{"compound": "In3Cr2Br9", "space_group": "P3m1", "method": "r²SCAN+U+rVV10", "average In Bader charge [e]": 0.77, "average Cr Bader charge [e]": 1.47, "average Br Bader charge [e]": -0.58}
{"compound": "intermetallic HfRh2Pd", "space_group": "P4/mmm, tetragonal", "method": "r2SCAN", "average Hf Bader charge [e]": 1.80, "average Rh Bader charge [e]": -0.61, "average Pd Bader charge [e]": -0.57}
{"compound": "Fe3Ga2Si3 (iron gallium silicide)", "space_group": "P-1, triclinic", "method": "r2SCAN", "average Fe Bader charge [e]": -0.40, "average Ga Bader charge [e]": 0.32, "average Si Bader charge [e]": 0.19}
{"compound": "Zn2PdCl6", "space_group": "C2/c", "method": "r²SCAN+rVV10", "average Zn Bader charge [e]": 1.19, "average Pd Bader charge [e]": 0.71, "average Cl Bader charge [e]": -0.52}
{"compound": "NH4PO2N2H4", "space_group": "P21/c, monoclinic", "method": "r²SCAN+rVV10", "average P Bader charge [e]": 3.77, "average O Bader charge [e]": -1.55, "average N Bader charge [e]": -1.50, "average H Bader charge [e]": 0.48}
{"compound": "TlFeBr4", "space_group": "Pnna", "method": "r²SCAN+U+rVV10", "average Tl Bader charge [e]": 0.73, "average Fe Bader charge [e]": 1.42, "average Br Bader charge [e]": -0.54}
{"compound": "FrK5Br6 (francium potassium bromide)", "space_group": "C2/m, monoclinic", "method": "r²SCAN+rVV10", "average Fr Bader charge [e]": 0.82, "average K Bader charge [e]": 0.84, "average Br Bader charge [e]": -0.84}
{"compound": "ScTi4N6", "space_group": "Cmcm", "method": "r2SCAN", "average Sc Bader charge [e]": 1.92, "average Ti Bader charge [e]": 2.01, "average N Bader charge [e]": -1.66}